Calculated properties

Calculations on Au₂Ge₄Y₃ [No. 12] with PET-OMat-S (machine-learned potential) (remark: without LO-TO splitting) yield a highest phonon wavenumber at q = 0 (without LO–TO splitting) of 236 cm⁻¹.

With PET-OMAD-S (machine-learned potential), we obtain for Ag₄ScY [No. 123] (remark: without LO-TO splitting) a highest phonon wavenumber at q = 0 (without LO–TO splitting) of 224 cm⁻¹.